1. amorphous InGaZnO4 of low density (5.24 g/cm³), O atom (bonded to 1 In and 3 Zn; 2.69 Å from the defect) at an O vacancy holding one H (charge +1; as H on metal; the missing O was bonded to 1 In, 1 Ga and 1 Zn; nearest metals Ga at 1.6 Å, Zn at 2.1 Å, In at 2.5 Å, Zn at 3.0 Å and In at 3.6 Å): r2SCAN (remark: such values missed their lab check; a learned potential made the glass) quadrupole coupling C_Q of ¹⁷O 2.73 MHz, field-gradient asymmetry η 0.53